We ran r2SCAN on r2SCAN+rVV10 geometries on Mo-site-doped 2H-MoSe$_2$ (P63/mmc) with an atomic ratio Ta/(Mo + Ta) of 2% (3.2×10²⁰ cm⁻³) (bulk layered crystal, periodic array of neutral dopants, at the undoped r2SCAN+rVV10 lattice, no spin-orbit coupling) (remark: not checked against measurements) and found that its energy of the conduction valley at 0.25 of the way from K to H relative to the band edge (undoped host) is 0.179 eV, its change on doping in the energy of the conduction valley at 0.25 of the way from K to H relative to the band edge is 0.003 eV, its depth of the valence valley at K below the valence band edge (undoped host) is 0.323 eV and its change on doping in the depth of the valence valley at K below the valence band edge is -0.041 eV.
When 2H-WSe2 (P63/mmc) with V on 3.12% of the W sites (5.0×10²⁰ cm⁻³) (bulk layered crystal, periodic array of neutral dopants, at the undoped r2SCAN+rVV10 lattice, no spin-orbit coupling) is calculated with r2SCAN on r2SCAN+rVV10 geometries (remark: not checked against measurements), the energy of the conduction valley at 0.25 of the way from K to H relative to the band edge (undoped host) is 0.255 eV, the change on doping in the energy of the conduction valley at 0.25 of the way from K to H relative to the band edge is -0.025 eV, the depth of the valence valley at K below the valence band edge (undoped host) is 0.225 eV and the change on doping in the depth of the valence valley at K below the valence band edge is -0.039 eV.
When Se-site-doped 2H-MoSe$_2$ (P63/mmc) with an atomic ratio N/(Se + N) of 1.56% (5.0×10²⁰ cm⁻³) (bulk layered crystal, periodic array of neutral dopants, at the undoped r2SCAN+rVV10 lattice, no spin-orbit coupling) is calculated with TASK on r2SCAN+rVV10 geometries (remark: not checked against measurements; its carriers are neither clearly free nor bound), the energy of the conduction valley at 0.25 of the way from K to H relative to the band edge (undoped host) is 0.033 eV, the change on doping in the energy of the conduction valley at 0.25 of the way from K to H relative to the band edge is -0.080 eV and the depth of the valence valley at K below the valence band edge (undoped host) is 0.329 eV.
When Se-site-doped 2H-MoSe$_2$ (P63/mmc) with an atomic ratio Br/(Se + Br) of 1.56% (5.0×10²⁰ cm⁻³) (bulk layered crystal, periodic array of neutral dopants, at the undoped r2SCAN+rVV10 lattice, no spin-orbit coupling) is calculated with r2SCAN on r2SCAN+rVV10 geometries (remark: not checked against measurements), the energy of the conduction valley at 0.25 of the way from K to H relative to the band edge (undoped host) is 0.179 eV, the change on doping in the energy of the conduction valley at 0.25 of the way from K to H relative to the band edge is 0.083 eV, the depth of the valence valley at K below the valence band edge (undoped host) is 0.323 eV and the change on doping in the depth of the valence valley at K below the valence band edge is -0.009 eV.
When 2H-WS2 (P63/mmc) with As on 1.56% of the S sites (5.7×10²⁰ cm⁻³) (bulk layered crystal, periodic array of neutral dopants, at the undoped r2SCAN+rVV10 lattice, no spin-orbit coupling) is calculated with LAK on r2SCAN+rVV10 geometries (remark: not checked against measurements), the energy of the conduction valley at 0.25 of the way from K to H relative to the band edge (undoped host) is 0.163 eV and the change on doping in the energy of the conduction valley at 0.25 of the way from K to H relative to the band edge is 0.013 eV.
When W-site-doped 2H-WS$_2$ (P63/mmc) with an atomic ratio Ta/(W + Ta) of 4.17% (7.7×10²⁰ cm⁻³) (bulk layered crystal, periodic array of neutral dopants, at the undoped r2SCAN+rVV10 lattice, no spin-orbit coupling) is calculated with r2SCAN on r2SCAN+rVV10 geometries (remark: not checked against measurements), the energy of the conduction valley at 0.25 of the way from K to H relative to the band edge (undoped host) is 0.168 eV and the change on doping in the energy of the conduction valley at 0.25 of the way from K to H relative to the band edge is 0.026 eV.
We ran r2SCAN on r2SCAN+rVV10 geometries on 2H-phase WS$_2$ (P63/mmc) with 6.25% substitution of P for S (dopant density 2.3×10²¹ cm⁻³) (bulk layered crystal, periodic array of neutral dopants, at the undoped r2SCAN+rVV10 lattice, no spin-orbit coupling) (remark: not checked against measurements) and found that its energy of the conduction valley at 0.25 of the way from K to H relative to the band edge (undoped host) is 0.168 eV and its change on doping in the energy of the conduction valley at 0.25 of the way from K to H relative to the band edge is 0.014 eV.
When 2H-phase WS$_2$ (P63/mmc) with 6.25% substitution of Cl for S (dopant density 2.3×10²¹ cm⁻³) (bulk layered crystal, periodic array of neutral dopants, at the undoped r2SCAN+rVV10 lattice, no spin-orbit coupling) is calculated with LAK on r2SCAN+rVV10 geometries (remark: not checked against measurements; dopant states pin the Fermi level, so the carrier count is an estimate), the energy of the conduction valley at 0.25 of the way from K to H relative to the band edge (undoped host) is 0.162 eV.
When S-site-doped 2H-WS$_2$ (P63/mmc) with an atomic ratio P/(S + P) of 1.56% (5.7×10²⁰ cm⁻³) (bulk layered crystal, periodic array of neutral dopants, at the undoped r2SCAN+rVV10 lattice, no spin-orbit coupling) is calculated with HSE06 on r2SCAN+rVV10 geometries (remark: not checked against measurements), the energy of the conduction valley at 0.25 of the way from K to H relative to the band edge (undoped host) is 0.119 eV and the change on doping in the energy of the conduction valley at 0.25 of the way from K to H relative to the band edge is 0.000 eV.
We ran LAK on r2SCAN+rVV10 geometries on 2H-phase WSe$_2$ (P63/mmc) with 6.25% substitution of N for Se (dopant density 2.0×10²¹ cm⁻³) (bulk layered crystal, periodic array of neutral dopants, at the undoped r2SCAN+rVV10 lattice, no spin-orbit coupling) (remark: not checked against measurements; its carriers are neither clearly free nor bound) and found that its energy of the conduction valley at 0.25 of the way from K to H relative to the band edge (undoped host) is 0.263 eV, its change on doping in the energy of the conduction valley at 0.25 of the way from K to H relative to the band edge is -0.309 eV and its depth of the valence valley at K below the valence band edge (undoped host) is 0.222 eV.
When W-site-doped 2H-WS$_2$ (P63/mmc) with an atomic ratio Nb/(W + Nb) of 3.12% (5.7×10²⁰ cm⁻³) (bulk layered crystal, periodic array of neutral dopants, at the undoped r2SCAN+rVV10 lattice, no spin-orbit coupling) is calculated with TASK on r2SCAN+rVV10 geometries (remark: not checked against measurements), the energy of the conduction valley at 0.25 of the way from K to H relative to the band edge (undoped host) is 0.022 eV and the change on doping in the energy of the conduction valley at 0.25 of the way from K to H relative to the band edge is 0.022 eV.
When S-site-doped 2H-WS$_2$ (P63/mmc) with an atomic ratio Br/(S + Br) of 1.56% (5.7×10²⁰ cm⁻³) (bulk layered crystal, periodic array of neutral dopants, at the undoped r2SCAN+rVV10 lattice, no spin-orbit coupling) is calculated with r2SCAN on r2SCAN+rVV10 geometries (remark: not checked against measurements), the energy of the conduction valley at 0.25 of the way from K to H relative to the band edge (undoped host) is 0.168 eV and the change on doping in the energy of the conduction valley at 0.25 of the way from K to H relative to the band edge is 0.100 eV.
When 2H-MoSe2 (P63/mmc) with Nb on 4.17% of the Mo sites (6.7×10²⁰ cm⁻³) (bulk layered crystal, periodic array of neutral dopants, at the undoped r2SCAN+rVV10 lattice, no spin-orbit coupling) is calculated with LAK on r2SCAN+rVV10 geometries (remark: not checked against measurements), the energy of the conduction valley at 0.25 of the way from K to H relative to the band edge (undoped host) is 0.172 eV, the change on doping in the energy of the conduction valley at 0.25 of the way from K to H relative to the band edge is 0.015 eV, the depth of the valence valley at K below the valence band edge (undoped host) is 0.315 eV and the change on doping in the depth of the valence valley at K below the valence band edge is -0.054 eV.
We ran LAK on r2SCAN+rVV10 geometries on 2H-phase MoSe$_2$ (P63/mmc) with 6.25% substitution of Cl for Se (dopant density 2.0×10²¹ cm⁻³) (bulk layered crystal, periodic array of neutral dopants, at the undoped r2SCAN+rVV10 lattice, no spin-orbit coupling) (remark: not checked against measurements; its carriers are neither clearly free nor bound) and found that its energy of the conduction valley at 0.25 of the way from K to H relative to the band edge (undoped host) is 0.172 eV, its depth of the valence valley at K below the valence band edge (undoped host) is 0.315 eV and its change on doping in the depth of the valence valley at K below the valence band edge is -0.034 eV.
We ran r2SCAN on r2SCAN+rVV10 geometries on Mo-site-doped 2H-MoSe$_2$ (P63/mmc) with an atomic ratio Nb/(Mo + Nb) of 3.12% (5.0×10²⁰ cm⁻³) (bulk layered crystal, periodic array of neutral dopants, at the undoped r2SCAN+rVV10 lattice, no spin-orbit coupling) (remark: not checked against measurements) and found that its energy of the conduction valley at 0.25 of the way from K to H relative to the band edge (undoped host) is 0.179 eV, its change on doping in the energy of the conduction valley at 0.25 of the way from K to H relative to the band edge is 0.004 eV, its depth of the valence valley at K below the valence band edge (undoped host) is 0.323 eV and its change on doping in the depth of the valence valley at K below the valence band edge is -0.054 eV.
We ran r2SCAN on r2SCAN+rVV10 geometries on 2H-phase MoSe$_2$ (P63/mmc) with 6.25% substitution of P for Se (dopant density 2.0×10²¹ cm⁻³) (bulk layered crystal, periodic array of neutral dopants, at the undoped r2SCAN+rVV10 lattice, no spin-orbit coupling) (remark: not checked against measurements; its carriers are neither clearly free nor bound) and found that its energy of the conduction valley at 0.25 of the way from K to H relative to the band edge (undoped host) is 0.179 eV, its change on doping in the energy of the conduction valley at 0.25 of the way from K to H relative to the band edge is -0.050 eV and its depth of the valence valley at K below the valence band edge (undoped host) is 0.323 eV.